Simulation summary

Within HSE, Nb3W5 (C2) is found to have a density of electronic states g(E) within roughly 0.2 eV on either side of the Fermi level of 0.413 states/eV per atom.
Co6ZnGaGe4 (P6/mmm) was studied in GGA-PBEsol, where its cell length a equals 4.961 angstrom, its cell length c equals 7.562 angstrom, its ρ_calc equals 8.029 g/cm3 and its average nearest-neighbor distance equals 2.390 angstrom.
Within GGA-PBEsol, Nb4N3 (R-3m) is found to have a calculated bandgap of 0.00 eV. In experiments on NbN0.75 (alloy), the band gap is 0 eV (metallic, no gap).
Within optPBE-vdW, TlAg2PBr6 (#148) (remark: without LO-TO splitting) is found to have a highest-frequency Γ mode without LO–TO splitting of 215 cm⁻¹.
Within TM, Sc2O (P4/nmm) is found to have a density of electronic states g(E) within roughly 0.2 eV on either side of the Fermi level of 0.727 states/eV per atom.
Within r²SCAN, MgZrIrNi (F-43m) is found to have a ρ_calc of 9.647 g/cm3, an average nearest-neighbor distance of 2.736 angstrom, a cell length a of 6.319 angstrom and a mean distance d_avg of the 8 nearest atoms from the Ni site of 2.736 angstrom.
RbCsZn2P2 (P-3m1) was studied in optB86b-vdW, where its E_f equals -0.47 eV/atom.
Within GGA-PBEsol, SnGe3S8 (#1) is found to have a ⟨ε∞⟩ of 6.995 and a polarization-averaged long-wavelength refractive index of 2.645.